Simulation summary

clean Mo(110) surface after addition of 21.5 H/nm², recoil ejection of H from the surface, kick along the outward normal to the H atom, which has 2 H-Mo bonds to the surface and is outermost, 0.84 nm² cell at 0 K | r2SCAN meta-GGA | mean H-Mo bond length between it and the substrate before the kick: 1.88 Å | initial Bader charge of the H recoil atom: -0.31 e | mean Bader charge on the bonded Mo neighbors before the kick: 0.48 e